{"formula": "(20-21)-oriented MnHfGe surface", "sg": "P-62m", "xc": "r²SCAN", "WF [eV]": 4.06}
{"formula": "Na5ReO6", "sg": "C2/m", "xc": "HSE06, with r2SCAN's spin-orbit correction", "computed band gap energy Eg of the photodiode material [eV]": 3.65}
{"formula": "(10-10)-oriented SnZr2N surface", "sg": "P63/mmc", "xc": "r²SCAN", "surface formation energy [J/m^2]": 1.27}
{"formula": "HfBi2H", "sg": "R3m", "xc": "optB86b-vdW", "E_f [eV per atom]": -0.27}
{"formula": "Ag8Pt", "sg": "I4/mmm", "xc": "the Boltzmann equation for a metal (r2SCAN, scaled by Ziman's formula, with PBEsol's spin-orbit correction)", "ρph(77 K) from Ziman's resistivity formula [μΩ·cm]": 0.66}
{"formula": "calcium gallate", "sg": "P21/m", "xc": "r²SCAN", "ρ_calc [g/cc]": 5.09, "formation energy with respect to competing phases [meV per atom]": 23, "crystal binding energy relative to isolated atoms [eV per atom]": 5.14}
{"formula": "Ga3CuAs2Te2", "sg": "C2", "case": "temperature: 300", "xc": "Boltzmann equation in r2SCAN", "Tr(κL)/3 at room temperature from DFT (r2SCAN) and the Boltzmann transport equation [W/(m·K)]": 11.74, "minimum over directions of the lattice thermal conductivity κl at room temperature from r2SCAN Boltzmann transport [W/(m·K)]": 11.16, "anisotropy factor κ_lat(max)/κ_lat(min) at room temperature from the BTE with the r2SCAN meta-GGA": 1.11, "⟨Γ/ω⟩ (phonon BTE, r2SCAN, 300 K) [%]": 0.93, "r2SCAN BTE coherent share of κ_lat at room temperature [%]": 0.67}
{"formula": "(11-2)-oriented MgCu2SiSe3S surface", "sg": "Cm", "xc": "r2SCAN+rVV10", "surface formation energy [J/m^2]": 0.64}